Computed values

Within r2SCAN, an O atom (bonded to 1 In and 2 Ga; 3.41 Å from the defect) at an O vacancy (charge +2; the missing O was bonded to 1 In, 1 Ga and 2 Zn; nearest metals Zn at 1.9 Å, Ga at 2.0 Å, In at 2.0 Å, Zn at 2.7 Å and Zn at 3.7 Å) in amorphous 2:1:1 indium-gallium-zinc oxide (remark: such values missed their lab check; a learned potential made the glass; includes a lasting rearrangement of the glass) is found to have a nuclear quadrupole coupling constant C_Q of ¹⁷O of 5.88 MHz and an electric-field-gradient (EFG) asymmetry η of 0.11.
Within r2SCAN, an O atom (bonded to 2 In and 1 Ga at 1.86 to 2.10 Å) (the higher in coupling of 2 such) in underdense amorphous InGaZnO4 of density 5.53 g/cm³ (defect-free, melt-quenched sample 7) (remark: such values missed their lab check; a learned potential made the glass) is found to have a nuclear quadrupole coupling constant C_Q of ¹⁷O of 6.67 MHz and an electric-field-gradient (EFG) asymmetry η of 0.49.
An O atom (bonded to 1 In and 2 Zn; 2.81 Å from the defect) at an O vacancy (charge +2; the missing O was bonded to 3 In and 1 Zn; nearest metals Zn at 1.9 Å, In at 2.3 Å, In at 2.6 Å, In at 2.7 Å and In at 3.2 Å) in a-InZnO (In:Zn = 2:1) was studied in LAK on r2SCAN geometries (remark: such values missed their lab check; a learned potential made the glass), where its nuclear quadrupole coupling constant C_Q of ¹⁷O equals 5.60 MHz.
An O atom (bonded to 2 In and 2 Ga; 3.46 Å from the defect) at interstitial H (charge +1; as a hydroxyl; nearest metals In at 2.5 Å, In at 2.7 Å, In at 2.7 Å, In at 2.9 Å and Ga at 2.9 Å) in amorphous In-Ga-Zn oxide (In:Ga:Zn = 3:2:1) was studied in r2SCAN (remark: such values missed their lab check; a learned potential made the glass), where its nuclear quadrupole coupling constant C_Q of ¹⁷O equals 3.87 MHz and its electric-field-gradient (EFG) asymmetry η equals 0.41.
Within HSE06 on r2SCAN geometries, an O atom (bonded to 1 In and 2 Ga at 1.80 to 2.06 Å) in amorphous In-Ga oxide (In:Ga = 1:1) (defect-free, quenched sample 4) (remark: such values missed their lab check; a learned potential made the glass) is found to have a nuclear quadrupole coupling constant C_Q of ¹⁷O of 5.40 MHz.
An O atom (bonded to 2 In and 1 Ga; 3.26 Å from the defect) at an O vacancy (charge 0; the missing O was bonded to 2 In and 1 Ga; nearest metals In at 1.5 Å, In at 1.8 Å, Ga at 1.9 Å, Ga at 3.5 Å and In at 3.6 Å) in a-InGaO (In:Ga = 2:1) was studied in LAK on r2SCAN geometries (remark: such values missed their lab check; a learned potential made the glass), where its nuclear quadrupole coupling constant C_Q of ¹⁷O equals 4.23 MHz.
An O atom (bonded to 2 In and 1 Ga; to 3 In and 1 Ga without the defect; 3.79 Å from the defect) at interstitial H (charge +1; as a hydroxyl; nearest metals In at 2.5 Å, In at 2.6 Å, In at 2.8 Å, In at 2.9 Å and In at 2.9 Å) in amorphous 10:1:1 indium-gallium-zinc oxide was studied in HSE06 on r2SCAN geometries (remark: such values missed their lab check; a learned potential made the glass; the structure isn't a minimum in HSE06; includes a lasting rearrangement of the glass), where its nuclear quadrupole coupling constant C_Q of ¹⁷O equals 4.68 MHz.
An O atom (bonded to 1 In and 3 Zn; 3.64 Å from the defect) at an O vacancy (charge +2; the missing O was bonded to 1 Ga and 3 Zn; nearest metals Zn at 2.1 Å, Ga at 2.3 Å, Zn at 2.5 Å, Zn at 2.6 Å and Zn at 3.1 Å) in amorphous 1:3:6 indium-gallium-zinc oxide was studied in HSE06 on r2SCAN geometries (remark: such values missed their lab check; a learned potential made the glass; includes a lasting rearrangement of the glass), where its nuclear quadrupole coupling constant C_Q of ¹⁷O equals -2.66 MHz.
Within LAK on r2SCAN geometries, an O atom (bonded to 3 In at 2.06 to 2.08 Å) in amorphous 5:1:3 indium-gallium-zinc oxide (defect-free, melt-quenched sample 3) (remark: such values missed their lab check; a learned potential made the glass) is found to have a nuclear quadrupole coupling constant C_Q of ¹⁷O of 4.35 MHz.
An O atom (bonded to 1 In, 2 Ga and 1 Zn at 1.88 to 2.55 Å) in amorphous 2:2:1 indium-gallium-zinc oxide (defect-free, melt-quenched sample 7) was studied in r2SCAN with semicore states (remark: such values missed their lab check; a learned potential made the glass), where its nuclear quadrupole coupling constant C_Q of ¹⁷O equals 2.95 MHz.
Within r2SCAN, an O atom (bonded to 3 In and 1 Zn at 2.09 to 2.31 Å) in amorphous In-Ga-Zn oxide (In:Ga:Zn = 3:1:2) (defect-free, quenched sample 7) (remark: such values missed their lab check; a learned potential made the glass) is found to have a nuclear quadrupole coupling constant C_Q of ¹⁷O of -2.16 MHz and an electric-field-gradient (EFG) asymmetry η of 0.58.
An O atom (bonded to 3 Ga; 2.63 Å from the defect) at interstitial H (charge -1; as H on metal; nearest metals Ga at 1.6 Å, Ga at 2.2 Å, Ga at 3.2 Å, Ga at 3.3 Å and In at 3.4 Å) in amorphous In-Ga-Zn oxide (In:Ga:Zn = 1:4:1) was studied in LAK on r2SCAN geometries (remark: such values missed their lab check; a learned potential made the glass; usually not the lowest form at this charge; includes a lasting rearrangement of the glass), where its nuclear quadrupole coupling constant C_Q of ¹⁷O equals 4.36 MHz.
Within r2SCAN, an O atom (bonded to 3 In and 1 Zn; 1.60 Å from the defect) at interstitial H (charge -1; as a hydroxyl; nearest metals Zn at 2.4 Å, Zn at 2.5 Å, In at 2.5 Å, In at 2.6 Å and In at 2.7 Å) in amorphous In-Zn oxide (In:Zn = 1:1) (remark: such values missed their lab check; a learned potential made the glass; it may ionize in a larger cell; metals trap two of the electrons, and in HSE06 such forms are almost never as stable as charge +1; includes a lasting rearrangement of the glass) is found to have a nuclear quadrupole coupling constant C_Q of ¹⁷O of 1.44 MHz and an electric-field-gradient (EFG) asymmetry η of 0.56.
An O atom (bonded to 1 In and 3 Zn; 2.58 Å from the defect) at interstitial H (charge -1; as a hydroxyl; nearest metals Zn at 2.4 Å, In at 2.6 Å, In at 2.8 Å, In at 2.9 Å and In at 3.1 Å) in amorphous 5:1:6 indium-gallium-zinc oxide was studied in r2SCAN (remark: such values missed their lab check; a learned potential made the glass; metals trap two of the electrons, and in HSE06 such forms are almost never as stable as charge +1; includes a lasting rearrangement of the glass), where its nuclear quadrupole coupling constant C_Q of ¹⁷O equals 2.82 MHz and its electric-field-gradient (EFG) asymmetry η equals 0.12.
An O atom (bonded to 2 In, 1 Ga and 1 Zn at 1.87 to 2.26 Å) in amorphous In-Ga-Zn oxide (In:Ga:Zn = 2:1:2) (defect-free, quenched sample 3) was studied in HSE06 on r2SCAN geometries (remark: such values missed their lab check; a learned potential made the glass), where its nuclear quadrupole coupling constant C_Q of ¹⁷O equals 3.12 MHz.
An O atom (bonded to 2 Ga and 1 Zn; 2.72 Å from the defect) at an O vacancy holding one H (charge +1; as H on metal; the missing O was bonded to 1 In, 1 Ga and 1 Zn; nearest metals Ga at 1.8 Å, In at 2.1 Å, Zn at 2.5 Å, Ga at 2.8 Å and Zn at 3.4 Å) in amorphous 1:2:1 indium-gallium-zinc oxide was studied in HSE06 on r2SCAN geometries (remark: such values missed their lab check; a learned potential made the glass; the sign means little, as η is near 1), where its nuclear quadrupole coupling constant C_Q of ¹⁷O equals -2.89 MHz.